DFT results

We ran r2SCAN+rVV10 on the reaction Ga(CH3)3(g) → Ga(CH3)2* + CH3* (dissociative adsorption; Ga(CH3)2 goes to the N atom and CH3 to the Ga atom) at two bonded surface atoms (bare Ga and bare N) on GaN (10-10) (clean, 1 Mg in nearest like top-layer site not bonded to reaction site) (1.32 nm² surface cell) and found that its length of the newly formed Ga-N bond in the product is 1.90 Å and its length of the newly formed C-Ga bond in the product is 1.98 Å.